Simulation summary

Compound; Space group; System; Functional; Result
YSH; P6_3/mmc, #194; -2% equibiaxial strain in (11-20); PET-OMat-S (machine-learned potential); "strain energy per atom 8.099 meV per atom; half-trace of the in-plane stress tensor (compression negative) -4.372 GPa"
orthorhombic lanthanum orthotantalate; -; +3% equibiaxial strain in (100); r2SCAN+SOC; "strain energy per atom 16.21 meV per atom; half-trace of the in-plane stress tensor (compression negative) 6.044 GPa"
hexagonal zinc telluride; P6_3mc, #186; shear strain of +3.6% between the [11-20] and [0001] directions; r²SCAN; "strain energy per atom 2.413 meV per atom; tangential stress 0.745 GPa"
B2 nickel monoaluminide; Pm-3m, #221; shear strain of +1.5% between the [110] and [001] directions; CHGNet 0.3.0 (machine-learned potential); "strain energy per atom 0.363 meV per atom; tangential stress 0.693 GPa"
La3CuSnSe7; P63; -2.4% biaxial strain in the (0001) plane; GGA-PBEsol; "strain energy per atom 6.983 meV per atom; half-trace of the in-plane stress tensor (compression negative) -1.594 GPa"
ottemannite Sn2S3; Pnma; -1.5% biaxial strain in the (001) plane; LDA; "strain energy per atom 2.515 meV per atom; half-trace of the in-plane stress tensor (compression negative) -1.229 GPa"
alpha-zinc pyrovanadate; -; shear strain of +1.5% between the [010] and [100] directions; r²SCAN; "strain energy per atom 0.232 meV per atom; tangential stress 0.377 GPa"
CaSbO2Cl; P2_1/m, #11; +2% equibiaxial strain in (001), other strain components zero; GGA-PBEsol; "strain energy per atom 5.203 meV per atom; half-trace of the in-plane stress tensor (compression negative) 2.134 GPa"
tungsten hemiboride; I4/mcm, #140; +1.5% equibiaxial strain in (110); PET-OMAD-S (machine-learned potential); "strain energy per atom 9.363 meV per atom; half-trace of the in-plane stress tensor (compression negative) 8.136 GPa"
GeSi2; P3m1, #156; ε_[0001] = -1.2%, uniaxial; r²SCAN; "strain energy per atom 1.785 meV per atom; uniaxial stress σ (positive in tension) -2.227 GPa"
Ba2AuP; Fm-3m, #225; +1.5% equibiaxial strain in (111); GGA-PBEsol; "strain energy per atom 3.115 meV per atom; half-trace of the in-plane stress tensor (compression negative) 1.127 GPa"
BiRhI6; C2; -2.25% uniaxial strain along [100]; r2SCAN+D3(BJ); "strain energy per atom 1.511 meV per atom; uniaxial stress σ (positive in tension) -0.562 GPa"
In3Al2P2Sb3; R3m, #160; +3% equibiaxial strain in (0001); SevenNet-0 (machine-learned potential); "strain energy per atom 11.63 meV per atom; half-trace of the in-plane stress tensor (compression negative) 2.001 GPa"
In2Al2NP3; Pmm2, #25; ε_[010] = -3%, uniaxial; r²SCAN; "strain energy per atom 8.237 meV per atom; uniaxial stress σ (positive in tension) -4.470 GPa"
Ni3Ge; P6_3/mmc, #194; +2.4% strain along [1-100], no Poisson relaxation; PET-OMat-S (machine-learned potential); "strain energy per atom 5.691 meV per atom; uniaxial stress σ (positive in tension) 6.491 GPa"
Sn3Pb2Si3; P3m1, #156; -0.5% equibiaxial strain in (10-10); r²SCAN; "strain energy per atom 0.531 meV per atom; half-trace of the in-plane stress tensor (compression negative) -0.561 GPa"